First-principles data

LC-ωPBE predicts that an unsaturated bond on a Si atom bonded to three C atoms, close to the interface of SiO₂ on 4H-SiC(11̄00) (0.3 Å into the 4H-SiC from interface 2, total charge 0, reaction: Si• + H2 → Si-H + H) (remark: one path at one site in one model; the same calculation in HSE06 missed its lab check) has an initial-state energy, E_IS, with the lone neutral dangling bond and H₂ in the gas phase as the energy zero of 0.19 eV, an energy of the transition state with respect to the neutral dangling bond plus free H₂ of 0.88 eV and a reaction energy ΔE_r with non-interacting reactants and non-interacting products of 0.65 eV.
HSE06 hybrid DFT predicts that a Ge dangling bond (backed by three Si) near the interface of SiO2 on relaxed Si0.75Ge0.25(001) (0.5 Å into the Si0.75Ge0.25 from interface 2, total charge 0, reaction: Ge• + H2 → Ge-H + H) (remark: one path at one site in one model; the released atom ends up bonded, not free; the reactants have a lower arrangement; this method missed its lab check) has an initial-state energy, E_IS, with the lone neutral dangling bond and H₂ in the gas phase as the energy zero of 0.79 eV.